Calculated properties

[vdW-DF-cx] monoclinic Bi2AgS3Cl in P2_1/m, monoclinic: calculated lowest direct bandgap = 1.204 eV
[r²SCAN] rhombohedral NiRbF6 in R-3m, rhombohedral: electronic DOS in a window of about ±0.2 eV centered on the Fermi energy = 0.668 states/eV per atom, spin polarization around the Fermi energy = -99.59 %, largest atomic spin magnetic moment = 0.250 μ_B
[r²SCAN] tetragonal Zn2HgMgO4 in I-42m, tetragonal: mean atomic volume = 13.1 Å³ per atom
[PBEsol] cubic Cr5MgO8 in F-43m, cubic: mean atomic volume = 10.4 Å³ per atom
[PBEsol] Zn4SSe2Te in I-42m: formation energy per atom = -0.62 eV/atom
[OFR2] monoclinic Sc4GeSe3 in P2/c, monoclinic: electronic DOS in a window of about ±0.4 eV centered on the Fermi energy = 0.446 states/eV per atom
[r2SCANh] orthorhombic CaSiOSe2 in P2_12_12_1, orthorhombic: calculated lowest direct bandgap = 4.417 eV
[PBEsol] hexagonal Co6VNb in P-6m2, hexagonal: formation energy per atom = -0.20 eV/atom